Calculated properties

Crystal	Symmetry	Case	Theory	Result
La1 Mg1 Si1	P4/nmm	-	PBE	formation energy -0.51 eV per atom
ScOF	I-4m2	-	HSE06	formation energy -3.77 eV per atom
Cd1 La2 Se4	I-42d	-	HSE06	computed E_gap 1.97 eV
Be1 O4 W1	F-43m	-	r²SCAN	formation energy -2.49 eV per atom
Br6 Cs3 Sb1	R-3	-	a fit to the RPA's screening (on r2SCAN's bands)	inverse screening length 1.11 Å⁻¹
RbMnBr3	P63/mmc	element: Mn	r2SCAN+U+V (U and V by linear response)	highest r2SCAN+U+V on-site magnetic moment 4.60 μ_B
Al1 Cl7 Cs1 Sb1	P3m1	-	PBE	mass density 2.30 g/cc; formation energy with respect to competing phases 29 meV per atom; cohesive energy 3.14 eV per atom
CoMnS2	R-3m	-	r²SCAN	computed E_g (direct) 0.71 eV